Formula, Symmetry, System, Method, Remark, Result
"Ti(OiPr)4 adsorbed on bare Si0.5Ge0.5(100), with buckled dimers (p(2×2))", -, 0.41 intact molecules per nm², rev-vdW-DF2//r2SCAN+rVV10, the same calculation in r2SCAN+rVV10 missed its lab check; one random arrangement of the alloy, Ead (negative values indicate attraction to the surface) -2.21 eV
amorphous In-Ga mixed oxide with a molar In-to-Ga ratio of 1:5, -, "Ga atom (neighbours O at 1.84, 1.85 and 1.87 Å; H at 1.58 Å; nearest metal Ga at 2.90 Å; 1.58 Å from the defect) at an O vacancy with one H 3.0 Å away (charge -1; as H on metal; the missing O was bonded to 3 Ga; the metals nearest to the vacant site are Ga at 1.4 Å, Ga at 1.7 Å, Ga at 2.2 Å, Ga at 3.5 Å and Ga at 3.5 Å)", HSE06 ΔSCF on r2SCAN geometries, "not checked against measurements; a learned potential made the glass; metals trap two of the electrons, and in HSE06 such forms are almost never as stable as charge +1; includes a lasting rearrangement of the glass; without the cell's charged background, about 0.2 eV higher per unit of positive charge", "Ga 2p chemical shift in binding energy, referenced to the average of all Ga sites in the defect-free film -0.15 eV"
MoC (0001), No. 187, "WC prototype, 16.9 Å slab, stepped termination, a = 5.82 Å, b = 5.82 Å, γ = 60°, on one of the two slab faces, Mo atom lying 1.41 Å below the outermost atom", r2SCAN, -, QTAIM atomic charge 1.05 e; shortest Mo-C interatomic distance 2.122 Å
ZnTe, No. 216, "Sb(Zn), total magnetic moment 1 μB for q = +2 and 0 μB for q = +1", DD-r2SCAN + one-dimensional multiphonon theory with HSE06 coupling, "other routes probably dominate; such values missed their lab check badly, and real capture can be far faster", σp(T = 300 K) for direct multiphonon capture of a hole at a defect of charge +1 2.4e-19 cm²
amorphous In-Zn mixed oxide with a molar In-to-Zn ratio of 1:5, -, "O atom (bonded to 1 In and 3 Zn; 3.54 Å from the defect) at interstitial H (charge +1; as a hydroxyl; nearest metals Zn at 2.2 Å, Zn at 2.4 Å, Zn at 2.6 Å, Zn at 2.7 Å and In at 2.8 Å)", LAK on r2SCAN geometries, such values missed their lab check; a learned potential made the glass, ¹⁷O quadrupolar coupling constant C_Q -2.81 MHz
a-InGaZnO4 model prepared by cooling at 3 K/ps, -, "O atom (bonded to 1 Ga and 2 Zn; 2.74 Å from the defect) at an O vacancy with one H 4.4 Å away (charge +1; as H on metal; the missing O was bonded to 2 Ga and 1 Zn; the metals nearest to the vacant site are Ga at 1.8 Å, Ga at 2.0 Å, Zn at 2.7 Å, Zn at 2.9 Å and Zn at 3.2 Å)", r2SCAN, "not checked against measurements; a learned potential made the glass; without the cell's charged background, about 0.2 eV higher per unit of positive charge; with the core hole its sign may differ", "initial-state ΔBE(O 1s) vs. the O mean in the defect-free film -0.07 eV; initial-state contribution to the O 1s binding energy shift, referenced to the same atom with no defect present 0.20 eV"
alpha-Al2O3, -, "Co(i), q = +1, 2 unpaired spins", r2SCAN + T-matrix, not checked against measurements; the defect's scattering is probably a little low; a charged defect's resonance can depend on the cell's size; leaves out scattering by the defect's spin or reorientation, "lowest frequency of resonant phonon scattering, identified from phase shifts, sharp or broad 5.3 THz"
diamond cubic Si, No. 227, "(V(Si)–Te(Si)) defect complex, energetically preferred configuration in each charge state", r2SCAN, -, "charge-state -1 relaxation volume, Fermi level pinned to the valence band edge -7.1 Å^3; relaxation volume (charge state -1, electron reservoir at the CBM) -4.3 Å^3; lower bound over defect orientations of the formation energy change per unit tensile biaxial strain in the (001) plane, charge -1, Fermi level at VBM 29 meV/%; (dE_f/dε_∥)_max over orientations, (001) biaxial strain, tension positive, q = -1, EF = E_VBM 106 meV/%; lowest slope of formation energy vs. tensile strain among defect orientations, uniaxial stress along [110], charge -1, Fermi level at the valence band maximum -2 meV/%; max ∂E_form/∂ε for [110] uniaxial stress, tension positive, maximum taken over orientations, charge state q = -1, εF = VBM 82 meV/%"